Ir-Al compound IrAl (Pm3̄m, no. 221), S bound to the Ir vacancy, S next to 8 Al and 1 Ir
functional: r²SCAN+rVV10 on rescaled r²SCAN geometries
remark: not checked against measurements; the real crystal is probably full of vacancies, unlike this ideal one; the small cell strains the interstitial, raising its energy
binding energy of interstitial sulfur to the vacancy excluding ZPE (positive for attraction): 3.80 eV
S–vacancy binding energy (relative to interstitial S, positive for attraction, with r2SCAN ZPE correction): 3.83 eV